{"formula": "a-InGaZnO4 at a low density of 4.75 g/cm³", "case": "In atom (with a share of the trapped electrons; neighbours O at 2.13, 2.15, 2.25 and 2.33 Å; nearest metal In at 2.96 Å; 1.65 Å from the defect) at an O vacancy (charge 0; the missing O was bonded to 3 In; nearest metals In at 1.7 Å, In at 1.9 Å, In at 2.0 Å, Zn at 3.1 Å and Zn at 3.4 Å)", "xc": "HSE06 on r2SCAN geometries", "remark": "such values missed their lab check, which had only other elements; a learned potential made the glass", "indium-115 quadrupolar coupling C_Q [MHz]": -216, "ηQ": 0.83}